Calculated properties

r2SCAN meta-GGA gives the (100) facet of U₄Tc₇Ge₆ (Im-3m, cubic) (terminated by a half-occupied layer of U₄Tc₂, with Ge beneath) a moment within spheres of topmost atoms (U) of 1.66 μB and a moment within spheres of topmost atoms (Tc) of 0.30 μB.
r2SCAN+U gives the (001) facet of iron(III) niobate (FeNbO₄) (C2/m, monoclinic) (O-terminated, with O and FeO beneath) a moment within spheres of topmost atoms (Fe) of 3.88 μB.